Calculated properties

formula	system	functional	height of H above the clean surface's top atoms [Å]	distance from H to the nearest Ni [Å]	distance from H to the nearest Si [Å]	distance from H to the nearest other H of the layer [Å]	Bader charge of H [e]
transition state for diffusion of H into the Ni-terminated δ-Ni2Si(100) surface	axes b < a < c, the most weakly bound atom of an adsorbed layer of 9.6 H atoms/nm² (5 per cell), with the others left on the surface, between its most stable site up to 2.15 Å deep and that 2.15 to 4.3 Å deep	rev-vdW-DF2	-3.10	1.53	1.76	4.20	-0.31